Calculated properties

formula, system, functional, remark, net s spin on the atom (in its PAW sphere) [electrons], net p spin on the atom (in its PAW sphere) [electrons], net d spin on the atom (in its PAW sphere) [electrons]
"amorphous mixed oxide of indium, gallium and zinc in the atomic proportions 2:1:1", "Ga atom (neighbours O at 1.83, 1.87, 1.87 and 1.92 Å; nearest metal In at 2.94 Å; 2.84 Å from the defect) at an O vacancy holding two H (charge +1; as two H on metals; the missing O was bonded to 1 In, 1 Ga and 1 Zn; nearest metals Zn at 1.7 Å, Ga at 2.0 Å, In at 2.3 Å, Ga at 2.8 Å and Zn at 3.6 Å)", LAK on r2SCAN geometries, a learned potential made the glass; the structure isn't a minimum in HSE06; this form is never the stable one in HSE06, -0.002, -0.003, 0.001
"amorphous mixed oxide of indium, gallium and zinc in the atomic proportions 1:1:4", "Ga atom (neighbours O at 1.85, 1.86 and 1.88 Å; nearest metal Zn at 2.87 Å; 1.78 Å from the defect) with the most spin in its sphere at an O vacancy (charge +1; the missing O was bonded to 1 In, 1 Ga and 2 Zn; nearest metals Ga at 1.8 Å, Zn at 2.0 Å, In at 2.5 Å, Zn at 2.6 Å and Ga at 3.2 Å)", HSE06 on r2SCAN geometries, a learned potential made the glass; this form is never the stable one in HSE06, 0.082, 0.099, 0.010